{"compound": "amorphous 2:1:1 indium-gallium-zinc oxide", "system": "O atom (bonded to 1 In, 1 Ga and 1 Zn; 2.86 Å from the defect) at an O vacancy (charge 0; the missing O was bonded to 1 In, 1 Ga and 1 Zn; nearest metals Zn at 1.5 Å, Ga at 1.7 Å, In at 2.1 Å, Ga at 2.9 Å and Zn at 3.5 Å)", "method": "LAK on r2SCAN geometries", "remark": "such values missed their lab check; a learned potential made the glass", "quadrupole coupling C_Q of ¹⁷O [MHz]": 4.31}
{"compound": "initially clean GaAs(110) with 2.2 adsorbed HF molecules per nm²", "system": "removal of one surface atom as AsF3(g), simulation cell with a 1.35 nm² cross-section parallel to the surface", "method": "HSE06//r2SCAN+rVV10", "remark": "not checked against measurements; an upper bound", "removal energy (at the easiest site found, with any ligands taken from the surface) [eV]": 4.47}